{"compound": "dehydrated a-SiO2 (strained, exposed Si sites, 1.4 free OH nm⁻²)", "system": "O atom (in C7H5CoO2; bonded to C; accepting an H bond from O) of reacted CoCp(CO)2 (inserted into a surface Si-O bond), surface coverage 0.69 nm⁻²", "method": "r2SCAN on r2SCAN+rVV10 geometries", "remark": "one small patch, and a learned potential made the glass; the surface is metastable, as it has a lower form; other products may be lower", "ground-state q_Bader(O) [e]": -1.16, "Bader charge of O with the core hole (hole charge included) [e]": -0.69, "adsorbate Bader electron gain in the core-hole state (overstates charge transfer)": 0.27}